Calculated properties

According to r2SCAN+rVV10, a two-dimensional (2D) nanosheet of monoclinic PbCdBr2I2 (C2/m) (N = 4 layers) has an E_vac − E_CBM of 3.73 eV.
According to WC, a slab model of the (010) surface of sodium gallate (ca. 7 Å thick) has an E_vac − E_CBM of 3.22 eV.
According to LDA, tetragonal BeCN2(100) (I-4m2) (film 11.8 angstroms in thickness) has an E_vac − E_CBM of 2.37 eV.
At the HISS level, trigonal CaSnTeO6(11-20) (P312) (film 10.6 angstroms in thickness) shows an E_vac − E_CBM of 4.58 eV.
According to LDA, a sheet of Mo3S5Te (remark: doubtful) has an E_vac − E_CBM of 3.73 eV.
According to PBEsol, the (100) surface of Ba4AsBr5 (Immm) (4.9 Å film) has an E_vac − E_CBM of 2.00 eV.
At the TASK level, a two-dimensional (2D) nanosheet of Y2OBr2 shows an E_vac − E_CBM of 3.64 eV.
According to HSEsol, tetragonal cadmium selenide(001) (P4_2/mnm) (film 10.8 angstroms in thickness) has an E_vac − E_CBM of 4.18 eV. When CdSe (wurtzite, P63mc) is measured, the electron affinity is 4.95 eV (300 K).